Calculated properties

PBEsol gives Cd4SbAsCl2 (space group I-4) a ΔEf of -0.4 eV per atom.